4H-silicon carbide, Ga-for-Si substitution, on the 2b site with 4 C neighbours at a mean 1.89 Å, with the pure elements as reservoirs; rev-vdW-DF2 with HSE06 band edges (remark: not checked against measurements); formation energy for EF in the middle of the band gap: 1.77 eV; q minimizing the formation energy E_f(q) at EF = Eg/2 above the VBM: -1 e
cubic Y2O3 (Ia-3), F on O's site next to interstitial H, charge 0, atom: Y with 1 H at 2.18 Å, 5 O at 2.22 to 2.36 Å and 1 F at 2.55 Å, 2.2 Å from the defect; r2SCAN; ground-state q_Bader(Y): 2.18 e; Y Bader charge variation ΔQ with respect to the perfect lattice: -0.02 e
gaseous CO2⁺, doublet, cation of: carbon dioxide; ωB97X-D3(BJ); distance between the central C atom and a coordinating O atom: 1.170 angstrom; O–C–O valence angle: 180 °
gaseous GaCl2(SMe)⁻, doublet, anion of: dichloro(methanethiolato)gallium; ωB97X-D3(BJ); shortest center-to-ligand Ga-Cl distance: 2.256 angstrom; longest centre–ligand distance r_max(Ga–Cl): 2.277 angstrom; gallium–sulfur distance: 2.288 angstrom; Cl–Ga–Cl valence angle: 108 °; smallest angle between Ga–Cl and Ga–S bonds at the same Ga atom: 106 °; maximum Cl–Ga–S valence angle: 108 °
dissociative electron attachment to gas-phase WF(OH) producing WF⁻ and OH; B2GP-PLYP-D3(BJ)//ωB97X-D3(BJ) (remark: not checked against measurements; a ground state's spin is unsure); thermochemical threshold at 0 K: 4.35 eV
InGaZnO4 (P2/m), vacancy of O next to a vacancy of O, Ga and Zn ordered in rows, charge +2, on the O site with 1 Zn at 1.98 Å and 3 In at 2.15 to 2.17 Å; r2SCAN (remark: the vacancy's electrons may be shared out unevenly); average net Bader charge of 2 zinc atoms at a distance of 3.4 Å from the defect centre: 1.27 e; average net Bader charge of 2 oxygen atoms at a distance of 3.7 Å from the defect centre: -1.30 e; average net Bader charge of 2 oxygen atoms at a distance of 4.3 Å from the defect centre: -1.30 e; average net Bader charge of 2 oxygen atoms at a distance of 5.4 Å from the defect centre: -1.30 e
barium aluminum silicide (BaAl2Si2) (#139), r2SCAN structure; LAK + Boltzmann transport with a constant mean free path (remark: the same calculation in r2SCAN missed its lab check; a component's sign depends on the scattering that is assumed); ordinary RH (B ∥ a, B → 0, 295 K): 17.5 ×10⁻¹⁰ m³/C; ordinary Hall resistivity per unit field ρH/B at 295 K for weak B along c (negative for electron-like conduction): -0.132 ×10⁻¹⁰ m³/C; orientation-averaged normal Hall coefficient at 295 K (low field, negative for n-type conduction): 11.6 ×10⁻¹⁰ m³/C
Li-Cd-Pb compound Li2CdPb (#216), r2SCAN structure; r²SCAN + Boltzmann transport with a constant mean free path (remark: not checked against measurements; the lattice has imaginary phonons at 295 K in one or more functionals); Δρ⊥/ρ0 (orbital, averaged over three axes, Bλ = 100 T·nm): 4.3 %; Δρ⊥/ρ0 (orbital, averaged over three axes, Bλ = 1000 T·nm): 160 %; ordinary (orbital) longitudinal magnetoresistance averaged over three axes at a field–mean-free-path product of 100 T nm: 3.8 %; ordinary (orbital) longitudinal magnetoresistance averaged over three axes at a field–mean-free-path product of 1000 T nm: 83 %
a-Ga-Zn-O (cation ratio Ga:Zn = 5:1), Ga atom (bonded to 4 O and 1 H; to 4 O without the defect; 2.10 Å from the defect) at interstitial H (charge -1; as H on metal; nearest metals Ga at 1.6 Å, Ga at 2.1 Å, Ga at 3.0 Å, Ga at 3.1 Å and Zn at 3.3 Å); r2SCAN (remark: such values missed their lab check; a learned potential made the glass; usually not the lowest form at this charge; includes a lasting rearrangement of the glass; the sign means little, as η is near 1); ⁷¹Ga quadrupolar coupling constant C_Q: -17.7 MHz; quadrupolar asymmetry parameter ηQ: 0.97
Ca3Hf2O7 in the Ruddlesden-Popper structure, (001) film at 0% biaxial strain, space group Cmc21, the ideal Ruddlesden-Popper cell's axes a ≤ b; LDA (remark: the same calculation in r2SCAN+rVV10 missed its lab check; r2SCAN+rVV10 missed a lab check of how strain shifts anatase's soft mode); soft-mode frequency (E ∥ a): 95 cm⁻¹; ω_soft (E ∥ b): 95 cm⁻¹; wavenumber of the soft transverse optical phonon polarised along c: 77 cm⁻¹; relative weight of the soft mode in the phonon part of the permittivity (E ∥ a): 0.10; relative contribution of the soft mode to the lattice dielectric constant along b: 0.10; soft-mode dielectric strength normalised to the sum over all polar phonons (E ∥ c): 0.14
a 5-atom Ag cluster on bare WC(0001), ending in W, lowest form found, unreacted with the surface; PBEsol (remark: the same calculation in r2SCAN+rVV10 missed its lab check); per-atom dissociation energy of the supported cluster into isolated adatoms: 0.12 eV; per-atom energy with the bulk metal as zero: -0.06 eV; binding energy per atom relative to free atoms (positive = bound): 3.15 eV; energy to split into supported clusters of 3 and 2 atoms: 0.47 eV
surface step TiI2* + H* ⟶ TiI* + HI* on Al3Ti(110) terminated by Al; rev-vdW-DF2 (remark: this method missed its lab check; only an estimate, as no saddle converged); activation energy Ea (reference: reactants adsorbed separately): 2.01 eV
NiSi(010) (clean surface, Pnma indexing, b = shortest axis), Cl atom (bonded to Al) of intact adsorbed AlCl3, coverage 0.89 per nm²; PBEsol ΔSCF on r²SCAN+rVV10 geometries (remark: not checked against measurements; the thin slab distorts; the surface is metastable, as it has a lower form; a charge-transfer final state, so the main line may lie higher); Cl 2p3/2 CLS vs. Al-bonded Cl in gas-phase AlCl3 (WF of the adsorbate-free surface added): -2.80 eV
amorphous SiO2 surface with an OH density of 4.1 nm⁻², reaction C2H2N3* + H2O → triazole + OH* at a full inhibitor layer of 1,2,4-triazole (bound by triazole + OH* → C2H2N3* + H2O; 3.4 per nm²), 1.45 nm² cell, gas at 10 Pa; transition-state theory on ωB97M-V//r²SCAN+rVV10 (remark: r2SCAN+rVV10 missed its lab check on layers' densities and losses; one patch of a glass that a learned potential made; the loss may only thin the layer; the slab has a lower form); log10 of net reaction events per site per second at 150 °C, disregarding competing reactions: 2.9; log10 of net reaction events per site per second at 250 °C, disregarding competing reactions: 2.4; log10 of net reaction events per site per second at 350 °C, disregarding competing reactions: 2.1; log10 of net reaction events per site per second at 450 °C, disregarding competing reactions: 1.9
a-In-Zn-O (cation ratio In:Zn = 1:1), O atom (bonded to 3 In and 1 Zn; to 4 In without the defect; 3.51 Å from the defect) at interstitial H (charge +1; as a hydroxyl; nearest metals In at 2.5 Å, In at 2.7 Å, In at 2.7 Å, Zn at 2.8 Å and Zn at 2.9 Å); r2SCAN (remark: such values missed their lab check; a learned potential made the glass; includes a lasting rearrangement of the glass); C_Q (e²qQ/h) of ¹⁷O: 2.42 MHz; quadrupolar asymmetry parameter ηQ: 0.53
bare cubic TaN(100), distorted, F atom (bonded to Ta of the surface; F-surface Ta 1.88 Å) of reacted hexafluorobutadiene (split into C4F2 (on N and Ta) and 4 × F (on Ta)), coverage 0.65 per nm²; r²SCAN ΔSCF on r²SCAN+rVV10 geometries (remark: its lab check passed, but had no case like this; the thin slab distorts; the surface is metastable, as it has a lower form; the slab is probably too thin, so it may be 0.4 eV off; other products may be lower); F 1s XPS peak position on a Fermi-referenced binding-energy scale calibrated with one measured line: 684.65 eV
CH3CCH(ads) on W(110); RPBE//rev-vdW-DF2 (remark: the same calculation in rev-vdW-DF2 missed its lab check on binding energies); ΔG_ads (harmonic approximation, 200 °C, 10 Pa): -2.19 eV; ΔG_ads (harmonic approximation, 300 °C, 10 Pa): -1.92 eV; ΔG_ads (harmonic approximation, 400 °C, 10 Pa): -1.65 eV
amorphous In-Ga-Zn oxide (In:Ga:Zn = 4:1:1), Ga atom (bonded to 4 O; 3.80 Å from the defect) at an O vacancy (charge 0; the missing O was bonded to 3 In and 1 Zn; nearest metals In at 1.7 Å, In at 2.1 Å, Zn at 2.3 Å, In at 2.4 Å and Zn at 3.3 Å); r2SCAN (remark: such values missed their lab check; a learned potential made the glass; it may ionize in a larger cell); ⁷¹Ga quadrupolar coupling constant C_Q: -24.6 MHz; quadrupolar asymmetry parameter ηQ: 0.74
a-Ga-Zn-O (cation ratio Ga:Zn = 2:1), O atom (bonded to 1 Ga and 2 Zn; 3.27 Å from the defect) at an O vacancy (charge +2; the missing O was bonded to 1 Ga and 2 Zn; nearest metals Ga at 1.9 Å, Zn at 2.9 Å, Ga at 2.9 Å, Zn at 3.0 Å and Zn at 3.1 Å); LAK on r²SCAN geometries (remark: such values missed their lab check; a learned potential made the glass); C_Q (e²qQ/h) of ¹⁷O: 4.93 MHz
gas-phase dissociation ZnEtBr → ZnEt + Br; r²SCAN-D4//ωB97X-D3(BJ) (remark: not checked against measurements); bond dissociation energy (BDE) at 0 K: 4.08 eV
GaN (P63mc), wurtzite structure, under a constant hydrostatic pressure of 8 GPa, in tension along [0001], other stresses relaxed, stress and strain counted from the hydrostatic state; r2SCAN; volume change at 15% tensile strain: 11.0 %; volume change at 15.8% tensile strain: 11.9 %; volume change at 17.5% tensile strain: 13.6 %; volume change at 20% tensile strain: 16.9 %
ZrF4(s) (C2/c), etch reaction ZrF4(s) + Hdmae(g) → ZrF3(dmae)(g) + HF(g) (dmae = 2-dimethylaminoethoxide); HSE06-D3(BJ)//r²SCAN+rVV10 (remark: only r2SCAN+rVV10 has a lab check's verdict); overall ΔE per removed atom: 2.04 eV
the gas-phase reaction Si(CH3)3(NHSi(CH3)3) + SiH(NH2)3 → SiH(CH3)3 + Si(CH3)3(NHSi(NH2)3), second reactant: a molecular model of a hydride on nitride; surface modeled: silicon nitride; ωB97M-V//ωB97X-D3(BJ) (remark: not checked against measurements); activation enthalpy at 298 K relative to the separated reactants on the singlet surface: 128.0 kJ mol⁻¹
aqueous [Hf(H3SiO4)2(OH)2(H2O)2], octahedral, singlet, ligand bound by 2 O, protonated at O ×6; ligand, in any protonation state: silicate; B3LYP-D4/C-PCM with no outer waters; O–H bond length for the most positively charged H: 0.971 angstrom; zero-point vibrational energy (ZPVE): 442.2 kJ mol⁻¹; coordination number of Hf: 6